DFT results

crystal  symmetry  system  theory  vacuum work function [eV]
CaCu$_{9}$Cd$_{2}$(100) slab  P4/mbm  4.1 Å thick film  DFT-HSE06  4.22
Pt$_{4}$Ag(110) slab  I4/m  13.3 Å thick film  DFT-r2SCAN  5.33
SrMnRhGe$_{2}$  -  thin (100)-oriented layer, ~8 Å thick, outermost Mn replaced by Ti  DFT-PBEsol  3.80
Sc$_{5}$Ag$_{4}$Al(110) slab  P4/mmm  4.8 Å thick film  HSE12  3.75
SrPdAl3  -  (100) film, about 13 Å thick  DFT-HSE06  3.85
Y2Pd6B  R-3m  (10-11) surface, 9.7 Å film  mBEEF  4.48
CaY2Cu6  P6/mmm  (10-10) surface, 18.8 Å film  DFT-HSE06  3.51
dimagnesium silicide (Mg$_{2}$Si)  P$\bar{6}$2m  (10$\bar{1}$0)-oriented surface, 18.2 Å thick film  r2SCAN+rVV10  3.73